1. KCuRuF$_{6}$ (#5): r2SCAN meta-GGA per-atom electron population of the occupied K(3p) states 6.0, VBM-referenced center of mass of the occupied K 3p partial DOS -12.50 eV, per-atom electron population of the occupied Cu(3d) states 9.3, VBM-referenced center of mass of the occupied Cu 3d partial DOS -2.29 eV, per-atom electron population of the occupied Ru(4d) states 5.9, VBM-referenced center of mass of the occupied Ru 4d partial DOS -2.58 eV
2. lithium indium diselenide (#166): r2SCAN meta-GGA in-plane electron effective mass m*$_{ab}$ 0.36 m₀, m$_{e}$*[001] 0.50 m₀
3. cubic antiperovskite Ca$_{3}$AsN: r2SCAN meta-GGA average Ca Bader charge 1.40 e, average As Bader charge -2.13 e, average N Bader charge -2.05 e
4. lithium iron nitride (#72): r2SCAN shifted to the HSE06 gap static index of refraction (electronic only) 2.36, electronic dielectric constant 5.56, n at 589 nm 2.50, static electronic birefringence 0.377, Δn at 589 nm 0.451, V-number 12